Computed values

We ran LDA on Cu2Ni4Pd in Cm (remark: doubtful: it includes the strain energy of another functional's geometry) and found that its alloy formation enthalpy from the C2/m parent compounds Cu2Pd5 and Cu2Ni5 is 28.37 meV/atom.